DFT results

r2SCAN+rVV10 predicts that layered hexagonal (held flat) GaN with Zn on 8.33% of the cation sites and Zr on 8.33% of the cation sites (clamped to the wurtzite phase's (0001) plane at +2% biaxial strain, one quasi-random Ga40Zn4Zr4N48 cell) has an effective CN of Ga of 3.3, a mean bond length around Ga of 1.903 Å, an effective CN of Zn of 3.1, a mean bond length around Zn of 1.962 Å, an effective CN of Zr of 4.1 and a mean bond length around Zr of 2.061 Å. r2SCAN+rVV10 predicts that antipolar orthorhombic (Pbca) ZrO2 with Ga on 6.25% of the cation sites and compensating vacancies on 1.56% of the O sites (clamped to the polar phase's (001) plane at -1% biaxial strain, in its own lowest orientation, one quasi-random Zr30Ga2O63 cell) has an effective CN of Ga of 5.0, a mean bond length around Ga of 1.974 Å, an effective CN of Zr of 6.7, a mean bond length around Zr of 2.140 Å, an effective CN of O of 3.4 and a mean bond length around O of 2.128 Å.